At the HSE12s level, a neutral Al vacancy (site 5 of 6) in Ir3RhAl6 [P3m1] (30-atom cell) shows a density of states N(E) averaged over approximately E<sub>F</sub> ± 0.4 eV of 0.421 states/eV per atom.
At the DFT (PBEsol) level, lead at the arsenic position (site 3 of 3) in Ca<sub>2</sub>NbNi<sub>3</sub>As<sub>4</sub> [C222, no. 21] (1/12 substitution) shows a density of states N(E) averaged over approximately E<sub>F</sub> ± 0.4 eV of 0.491 states/eV per atom.
According to optB86b-vdW, Bi substituting for Te in 1T-NbTe2 [P-3m1] (25% Bi) has a density of states N(E) averaged over approximately E<sub>F</sub> ± 0.4 eV of 0.691 states/eV per atom.
At the DFT (PBEsol) level, a neutral hydrogen interstitial in UBiTe [P4/nmm, no. 129] (simulation box of 24 atoms) shows a density of states N(E) averaged over approximately E<sub>F</sub> ± 0.4 eV of 2.118 states/eV per atom, a degree of spin polarisation around E<sub>F</sub> of 86.80 %, a net magnetic moment of the simulation cell (spin only) of 20.46 μB and a largest on-site spin moment of 2.409 μB.
At the r2SCAN meta-GGA level, hydrogen at the oxygen position in Ti<sub>4</sub>Cu<sub>2</sub>O [Fd-3m, no. 227] (1/4 substitution) shows a density of states N(E) averaged over approximately E<sub>F</sub> ± 0.4 eV of 0.658 states/eV per atom, a degree of spin polarisation around E<sub>F</sub> of -10.75 %, a net magnetic moment of the simulation cell (spin only) of 9.749 μB and a largest on-site spin moment of 0.516 μB.
According to DFT (PBEsol), gallium at the aluminum position (9-fold site) in PdAl<sub>5</sub> [I4/mcm, no. 140] (1/40 substitution) has a density of states N(E) averaged over approximately E<sub>F</sub> ± 0.4 eV of 0.275 states/eV per atom.
At the DFT-LDA level, Ta<sub>2</sub>VRu<sub>5</sub> [Pbam, no. 55] shows a density of states N(E) averaged over approximately E<sub>F</sub> ± 0.4 eV of 0.584 states/eV per atom.
According to vdW-DF2, the neutral iridium vacancy in SrIrGe<sub>3</sub> [I4mm, no. 107] (simulation box of 25 atoms) has a density of states N(E) averaged over approximately E<sub>F</sub> ± 0.4 eV of 0.381 states/eV per atom.
According to GAM, Sr<sub>4</sub>Pt<sub>3</sub>P [Pmm2, no. 25] has a density of states N(E) averaged over approximately E<sub>F</sub> ± 0.4 eV of 0.371 states/eV per atom.
According to DFT (PBEsol), ZrTiCSe [P6<sub>3</sub>mc, no. 186] has a density of states N(E) averaged over approximately E<sub>F</sub> ± 0.4 eV of 0.273 states/eV per atom.
At the r2SCAN meta-GGA level, fluorine at the nitrogen position (site 4 of 5) in Ti<sub>6</sub>Cr<sub>2</sub>C<sub>3</sub>N<sub>5</sub> [P1, no. 1] (1/10 substitution) (remark: doubtful: the cell isn't fully relaxed) shows a density of states N(E) averaged over approximately E<sub>F</sub> ± 0.4 eV of 0.304 states/eV per atom, a degree of spin polarisation around E<sub>F</sub> of -11.82 %, a net magnetic moment of the simulation cell (spin only) of 8.979 μB and a largest on-site spin moment of 2.424 μB.
According to SOGGA11, Mg<sub>2</sub>BiN [R-3m, no. 166] has a density of states N(E) averaged over approximately E<sub>F</sub> ± 0.4 eV of 0.127 states/eV per atom.
At the r2SCAN meta-GGA level, TaW<sub>2</sub>Al [Immm, no. 71] shows a density of states N(E) averaged over approximately E<sub>F</sub> ± 0.4 eV of 0.895 states/eV per atom, a VRH Poisson's ratio of 0.409, a longitudinal sound velocity v<sub>l</sub> (polycrystalline) of 4.348 km s⁻¹, a v<sub>t</sub> (polycrystal) of 1.706 km s⁻¹ and an elastic-constant Debye temperature T<sub>D</sub> of 228.2 K.
According to AM05, a neutral H interstitial in AlB2-type NbB2 [P6/mmm] (24-atom cell) has a density of states N(E) averaged over approximately E<sub>F</sub> ± 0.4 eV of 0.329 states/eV per atom.
At the SG4 level, Ti<sub>4</sub>ZnN<sub>2</sub> [Cmcm, no. 63] shows a density of states N(E) averaged over approximately E<sub>F</sub> ± 0.4 eV of 0.474 states/eV per atom.
According to r2SCAN meta-GGA, a neutral oxygen interstitial in Pt<sub>5</sub>Zn<sub>6</sub> [Immm, no. 71] (simulation box of 33 atoms) has a density of states N(E) averaged over approximately E<sub>F</sub> ± 0.4 eV of 0.238 states/eV per atom.